Computed values

We ran rev-vdW-DF2 on COOH(ads) → CO2(ads) + H(ads) on Mo(110) at an O precoverage of 10.7 nm⁻² (surface cell area 1.12 nm²) (remark: the layer has a lower arrangement that the search missed; the barrier may be far too high, as the path may not begin at the reactant's lowest pose; the layer rearranges into a higher form than its reference, and a lower one may exist) and found that its O-H distance in the transition state (breaking bond) is 1.32 Å, its magnitude of the transition state's imaginary frequency (rigid slab) is 1492 cm-1, its net Bader charge on the adsorbate in the transition state is -1.16 e and its zero-point correction to the forward barrier is -0.20 eV.